Calculated properties

formula & method & remark & result \\
\hline
a-Ge47S53 (at.%) & r2SCAN+rVV10 & a learned potential made the glass & density 3.500 g/cm³; Young's modulus 32.4 GPa; mean coordination 2.90; mean bond length 2.351 Å; formation energy -0.188 eV/atom \\
Ni60Co24B16 amorphous alloy (at.%) & DFT-r2SCAN & a learned potential made the glass & density 8.532 g/cm³; mean coordination 12.0; mean bond length 2.402 Å; formation energy 0.0129 eV/atom \\
a-In15As27S58 (at.%) & r2SCAN+rVV10 & a learned potential made the glass & density 3.685 g/cm³; Young's modulus 23.2 GPa; mean coordination 2.98; mean bond length 2.441 Å; formation energy -0.272 eV/atom \\
amorphous As33Te67 & r2SCAN+rVV10 & a learned potential made the glass & density 5.450 g/cm³; Young's modulus 18.0 GPa; mean coordination 2.43; mean bond length 2.694 Å; formation energy 0.122 eV/atom \\
a-ZnO–SnO2–GeO2–In2O3 (59.1 mol% ZnO, 25.9 mol% SnO2, 11.4 mol% GeO2, 3.6 mol% In2O3) & r2SCAN+rVV10 & a learned potential made the glass & density 5.946 g/cm³; Young's modulus 106 GPa; mean coordination of the cations 4.87; mean bond length 2.014 Å; formation energy -1.68 eV/atom \\
a-Se75Si25 & r2SCAN+rVV10 & a learned potential made the glass & density 3.528 g/cm³; Young's modulus 11.1 GPa; mean coordination 2.50; mean bond length 2.305 Å; formation energy -0.289 eV/atom \\
a-Ge26Te59.9Se14.1 (at.%) & a learned potential & - & density 5.103 g/cm³; number density 28.86 atoms/nm³; mean coordination 2.631 \\
a-ZnO–In2O3–SiO2 (71.3 mol% ZnO, 17 mol% In2O3, 11.7 mol% SiO2) & r2SCAN+rVV10 & a learned potential made the glass & density 5.678 g/cm³; Young's modulus 95.6 GPa; mean coordination of the cations 4.56; mean bond length 2.014 Å; formation energy -1.81 eV/atom \\